First-principles data

PBE0 gives Ba2CdBiAs in Cmc2_1 an energy of mixing from Ba2CdBi2 and Ba2CdAs2 in the Cmc21 structure of 1.633 meV/atom.